First-principles data

zinc-blende GaAs in F-43m, As on Ga's site next to C on As's site, charge 0, C3v symmetry by DFT-r2SCAN => C–As bond length at the defect (64-site supercell, single k-point) 2.059 Å, total spin magnetic moment 1 μ_B